Computed values

trigonal ordered Mg0.5Zn0.5O in P3m1, -0.8% uniaxial strain along [11-20] / PBE (remark: without LO-TO splitting) / ω_max(Γ) 518 cm-1
trigonal HgZn2SeTe2 in P3m1 / Stillinger-Weber (force field) (remark: without LO-TO splitting) / ω_max(Γ) 304 cm-1
hexagonal WSiC2 in P6_3mc / r²SCAN (remark: without LO-TO splitting) / ω_max(Γ) 783 cm-1
orthorhombic ordered In0.25Al0.75Sb in Amm2 / PBEsol (remark: without LO-TO splitting) / ω_max(Γ) 321 cm-1